First-principles data

| compound | system | theory | remark | result |
|---|---|---|---|---|
| amorphous oxide with a metal composition of In:Ga:Zn = 2:1:1 | O atom (bonded to 2 In and 1 Ga at 1.89 to 2.11 Å), defect-free, quenched sample 6 | LAK on r2SCAN geometries | such values missed their lab check; a learned potential made the glass | oxygen-17 quadrupolar coupling C_Q 3.53 MHz |
| InGaZnO<sub>4</sub> quenched into the amorphous state at 270 K ps⁻¹ | O atom (bonded to 3 In and 1 Ga; 3.41 Å from the defect) at an O vacancy (charge +2; the missing O was bonded to 2 In and 1 Ga; nearest metals In at 2.6 Å, In at 2.6 Å, Zn at 2.8 Å, In at 2.9 Å and Ga at 3.1 Å) | r2SCAN | such values missed their lab check; a learned potential made the glass | oxygen-17 quadrupolar coupling C_Q 1.89 MHz; quadrupole asymmetry parameter η 0.70 |
| amorphous In-Ga-Zn oxide (In:Ga:Zn = 5:1:6) | O atom (bonded to 2 In and 1 Zn; to 2 In and 2 Zn without the defect; 1.45 Å from the defect) at an O vacancy holding two H (charge +2; as one H on metal and a hydroxyl; the missing O was bonded to 1 In and 3 Zn; nearest metals Zn at 1.8 Å, In at 2.0 Å, Zn at 2.4 Å, Zn at 2.4 Å and In at 3.6 Å) | HSE06 on r2SCAN geometries | such values missed their lab check; a learned potential made the glass; includes a lasting rearrangement of the glass | oxygen-17 quadrupolar coupling C_Q 3.00 MHz |
| amorphous oxide with a metal composition of In:Ga:Zn = 4:1:1 | O atom (bonded to 2 In and 2 Zn; 2.87 Å from the defect) at an O vacancy holding one H (charge -1; as H on metal; the missing O was bonded to 3 In and 1 Zn; nearest metals Ga at 1.7 Å, In at 1.7 Å, In at 2.5 Å, In at 2.9 Å and Zn at 3.2 Å) | LAK on r2SCAN geometries | such values missed their lab check; a learned potential made the glass; metals trap two of the electrons, and in HSE06 such forms are almost never as stable as charge +1 | oxygen-17 quadrupolar coupling C_Q 2.26 MHz |
| amorphous InZnO_x (In/Zn = 2/1) | O atom (bonded to 3 In and 1 Zn at 1.96 to 2.56 Å), defect-free, quenched sample 2 | r2SCAN with semicore states | such values missed their lab check; a learned potential made the glass | oxygen-17 quadrupolar coupling C_Q 2.28 MHz |
| amorphous In-Ga-Zn oxide (In:Ga:Zn = 2:2:1) | O atom (bonded to 3 Ga at 1.85 to 1.99 Å) (the lower in coupling of 2 such), defect-free, quenched sample 7 | r2SCAN with semicore states | such values missed their lab check; a learned potential made the glass | oxygen-17 quadrupolar coupling C_Q 4.28 MHz |
| amorphous In-Ga-Zn oxide (In:Ga:Zn = 2:1:2) | O atom (bonded to 2 In and 2 Zn; 2.70 Å from the defect) at interstitial H (charge -1; as H on metal; nearest metals Zn at 1.8 Å, In at 1.9 Å, Zn at 2.4 Å, In at 3.3 Å and Zn at 3.4 Å) | LAK on r2SCAN geometries | such values missed their lab check; a learned potential made the glass; usually not the lowest form at this charge | oxygen-17 quadrupolar coupling C_Q -2.64 MHz |
| amorphous InGaO_x (In/Ga = 1/5) | O atom (neighbours Ga at 1.87 Å (which has 4 O), Ga at 2.01 Å (5 O), Ga at 2.09 Å (5 O), In at 2.34 Å (6 O); 2.43 Å from the defect) at interstitial H (charge -1; as H on metal; nearest metals Ga at 1.7 Å, In at 2.3 Å, Ga at 2.5 Å, In at 2.8 Å and In at 3.1 Å) | r2SCAN | such values missed their lab check; a learned potential made the glass; usually not the lowest form at this charge | oxygen-17 quadrupolar coupling C_Q -2.30 MHz; quadrupole asymmetry parameter η 0.19 |
| amorphous In-Ga-Zn oxide (In:Ga:Zn = 3:2:1) | O atom (bonded to 3 In at 2.00 to 2.16 Å) (the lower in coupling of 2 such), defect-free, quenched sample 1 | r2SCAN with semicore states | such values missed their lab check; a learned potential made the glass | oxygen-17 quadrupolar coupling C_Q 5.17 MHz |
| amorphous oxide with a metal composition of In:Ga:Zn = 1:2:1 | O atom (bonded to 1 In and 2 Ga; 3.84 Å from the defect) at interstitial H (charge +1; as a hydroxyl; nearest metals In at 2.5 Å, Ga at 2.5 Å, In at 2.6 Å, Ga at 3.0 Å and Ga at 3.0 Å) | LAK on r2SCAN geometries | such values missed their lab check; a learned potential made the glass; includes a lasting rearrangement of the glass | oxygen-17 quadrupolar coupling C_Q 4.47 MHz |
| amorphous In-Ga-Zn oxide (In:Ga:Zn = 3:1:1) | O atom (bonded to 1 In and 2 Ga at 1.80 to 2.11 Å), defect-free, quenched sample 3 | r2SCAN | such values missed their lab check; a learned potential made the glass | oxygen-17 quadrupolar coupling C_Q 3.96 MHz; quadrupole asymmetry parameter η 0.29 |
| amorphous oxide with a metal composition of In:Ga:Zn = 3:1:2 | O atom (bonded to 3 In at 2.08 to 2.16 Å), defect-free, quenched sample 1 | LAK on r2SCAN geometries | such values missed their lab check; a learned potential made the glass | oxygen-17 quadrupolar coupling C_Q 3.93 MHz |
| amorphous oxide with a metal composition of In:Ga:Zn = 1:1:4 | O atom (bonded to 3 In and 1 Zn at 2.01 to 2.21 Å), defect-free, quenched sample 4 | HSE06 on r2SCAN geometries | such values missed their lab check; a learned potential made the glass | oxygen-17 quadrupolar coupling C_Q 1.71 MHz |
| amorphous In-Ga oxide (In:Ga = 3:1) | O atom (bonded to 3 In; to 4 In without the defect; 1.80 Å from the defect) at interstitial H (charge +1; as a hydroxyl; nearest metals In at 2.7 Å, In at 2.8 Å, In at 2.8 Å, In at 3.0 Å and In at 3.0 Å) | r2SCAN | such values missed their lab check; a learned potential made the glass; includes a lasting rearrangement of the glass | oxygen-17 quadrupolar coupling C_Q 4.64 MHz; quadrupole asymmetry parameter η 0.47 |
| amorphous In-Zn oxide (In:Zn = 5:1) | O atom (bonded to 3 In and 1 Zn at 1.92 to 2.31 Å), defect-free, quenched sample 2 | LAK on r2SCAN geometries | such values missed their lab check; a learned potential made the glass | oxygen-17 quadrupolar coupling C_Q -2.21 MHz |
| amorphous Ga-Zn oxide (Ga:Zn = 1:1) | O atom (bonded to 2 Ga and 1 Zn; 2.89 Å from the defect) at an O vacancy holding two H (charge 0; as two H on metals; the missing O was bonded to 2 Ga and 2 Zn; nearest metals Ga at 1.9 Å, Zn at 2.3 Å, Zn at 2.7 Å, Zn at 3.0 Å and Ga at 3.0 Å) | HSE06 on r2SCAN geometries | such values missed their lab check; a learned potential made the glass | oxygen-17 quadrupolar coupling C_Q 5.42 MHz |
| amorphous GaZnO_x (Ga/Zn = 1/2) | O atom (bonded to 1 Ga and 2 Zn; 2.81 Å from the defect) at an O vacancy (charge +2; the missing O was bonded to 2 Ga and 2 Zn; nearest metals Zn at 1.6 Å, Zn at 2.1 Å, Ga at 2.4 Å, Ga at 2.9 Å and Zn at 3.1 Å) | r2SCAN | such values missed their lab check; a learned potential made the glass; includes a lasting rearrangement of the glass | oxygen-17 quadrupolar coupling C_Q 3.59 MHz; quadrupole asymmetry parameter η 0.55 |
| amorphous In-Zn oxide (In:Zn = 1:1) | O atom (bonded to 3 In and 1 Zn; 2.79 Å from the defect) at an O vacancy (charge +2; the missing O was bonded to 4 In; nearest metals In at 2.3 Å, In at 2.3 Å, In at 2.3 Å, In at 2.5 Å and In at 3.3 Å) | LAK on r2SCAN geometries | such values missed their lab check; a learned potential made the glass; the structure isn't a minimum in HSE06; includes a lasting rearrangement of the glass | oxygen-17 quadrupolar coupling C_Q 2.52 MHz |
| amorphous oxide with a metal composition of In:Ga:Zn = 1:3:6 | O atom (bonded to 2 Ga and 2 Zn; 2.79 Å from the defect) at interstitial H (charge -1; as H on metal; nearest metals Zn at 1.6 Å, Ga at 2.4 Å, Zn at 2.8 Å, Zn at 2.9 Å and Zn at 3.0 Å) | r2SCAN | such values missed their lab check; a learned potential made the glass; usually not the lowest form at this charge | oxygen-17 quadrupolar coupling C_Q -2.65 MHz; quadrupole asymmetry parameter η 0.42 |
| amorphous InZnO_x (In/Zn = 1/5) | O atom (bonded to 4 Zn; 2.89 Å from the defect) at interstitial H (charge +1; as a hydroxyl; nearest metals Zn at 2.4 Å, Zn at 2.5 Å, Zn at 2.5 Å, Zn at 2.6 Å and Zn at 2.7 Å) | HSE06 on r2SCAN geometries | such values missed their lab check; a learned potential made the glass; includes a lasting rearrangement of the glass | oxygen-17 quadrupolar coupling C_Q -2.24 MHz |
| amorphous oxide with a metal composition of In:Ga:Zn = 1:3:2 | O atom (bonded to 2 Ga and 1 Zn at 1.83 to 1.94 Å), defect-free, quenched sample 2 | r2SCAN with semicore states | such values missed their lab check; a learned potential made the glass | oxygen-17 quadrupolar coupling C_Q 5.04 MHz |
| amorphous InGaO_x (In/Ga = 1/2) | O atom (bonded to 2 In and 2 Ga at 1.87 to 2.38 Å), defect-free, quenched sample 2 | r2SCAN with semicore states | such values missed their lab check; a learned potential made the glass | oxygen-17 quadrupolar coupling C_Q 2.84 MHz |
| amorphous GaZnO_x (Ga/Zn = 5/1) | O atom (bonded to 3 Ga; 3.23 Å from the defect) at an O vacancy holding two H (charge +2; as one H on metal and a hydroxyl; the missing O was bonded to 2 Ga and 2 Zn; nearest metals Ga at 1.8 Å, Zn at 2.2 Å, Ga at 2.3 Å, Zn at 2.5 Å and Ga at 3.2 Å) | r2SCAN | such values missed their lab check; a learned potential made the glass | oxygen-17 quadrupolar coupling C_Q 4.97 MHz; quadrupole asymmetry parameter η 0.71 |
| amorphous In<sub>2</sub>O<sub>3</sub> (a-In<sub>2</sub>O<sub>3</sub>) | O atom (bonded to 4 In at 2.08 to 2.34 Å), defect-free, quenched sample 4 | HSE06 on r2SCAN geometries | such values missed their lab check; a learned potential made the glass | oxygen-17 quadrupolar coupling C_Q 2.88 MHz |
| amorphous oxide with a metal composition of In:Ga:Zn = 10:1:1 | O atom (bonded to 3 In and 1 Zn at 1.95 to 2.26 Å), defect-free, quenched sample 2 | HSE06 on r2SCAN geometries | such values missed their lab check; a learned potential made the glass | oxygen-17 quadrupolar coupling C_Q -1.72 MHz |
| amorphous InGaO_x (In/Ga = 2/1) | O atom (bonded to 2 In and 1 Ga at 1.83 to 2.11 Å), defect-free, quenched sample 2 | r2SCAN | such values missed their lab check; a learned potential made the glass | oxygen-17 quadrupolar coupling C_Q 4.45 MHz; quadrupole asymmetry parameter η 0.46 |
| amorphous oxide with a metal composition of In:Ga:Zn = 2:1:3 | O atom (bonded to 2 In and 2 Zn at 2.01 to 2.30 Å), defect-free, quenched sample 1 | r2SCAN | such values missed their lab check; a learned potential made the glass | oxygen-17 quadrupolar coupling C_Q -1.89 MHz; quadrupole asymmetry parameter η 0.48 |
| amorphous oxide with a metal composition of In:Ga:Zn = 1:1:2 | O atom (bonded to 1 Ga and 2 Zn; 3.65 Å from the defect) at interstitial H (charge -1; as a hydroxyl; nearest metals Ga at 2.4 Å, In at 2.7 Å, In at 2.8 Å, Zn at 3.0 Å and In at 3.0 Å) | LAK on r2SCAN geometries | such values missed their lab check; a learned potential made the glass; it may ionize in a larger cell; metals trap two of the electrons, and in HSE06 such forms are almost never as stable as charge +1; includes a lasting rearrangement of the glass | oxygen-17 quadrupolar coupling C_Q 3.29 MHz |
| amorphous oxide with a metal composition of In:Ga:Zn = 5:1:3 | O atom (bonded to 3 In; 2.70 Å from the defect) at interstitial H (charge -1; as a hydroxyl; nearest metals Zn at 2.6 Å, In at 2.6 Å, Zn at 3.0 Å, In at 3.0 Å and In at 3.2 Å) | r2SCAN | such values missed their lab check; a learned potential made the glass; it may ionize in a larger cell; metals trap two of the electrons, and in HSE06 such forms are almost never as stable as charge +1; includes a lasting rearrangement of the glass | oxygen-17 quadrupolar coupling C_Q 6.04 MHz; quadrupole asymmetry parameter η 0.50 |
| amorphous InZnO_x (In/Zn = 1/2) | O atom (bonded to 3 In and 1 Zn; 2.60 Å from the defect) at an O vacancy holding one H (charge -1; as H on metal; the missing O was bonded to 4 In; nearest metals In at 1.9 Å, In at 2.2 Å, In at 2.3 Å, In at 2.7 Å and Zn at 2.9 Å) | LAK on r2SCAN geometries | such values missed their lab check; a learned potential made the glass; it may ionize in a larger cell; metals trap two of the electrons, and in HSE06 such forms are almost never as stable as charge +1 | oxygen-17 quadrupolar coupling C_Q 2.03 MHz |
| amorphous oxide with a metal composition of In:Ga:Zn = 4:2:3 | O atom (bonded to 1 In and 2 Zn; 3.69 Å from the defect) at an O vacancy holding one H (charge -1; as H on metal; the missing O was bonded to 3 In; nearest metals In at 1.7 Å, In at 2.1 Å, In at 2.3 Å, Ga at 3.0 Å and Zn at 3.1 Å) | r2SCAN | such values missed their lab check; a learned potential made the glass; it may ionize in a larger cell; metals trap two of the electrons, and in HSE06 such forms are almost never as stable as charge +1 | oxygen-17 quadrupolar coupling C_Q 4.72 MHz; quadrupole asymmetry parameter η 0.46 |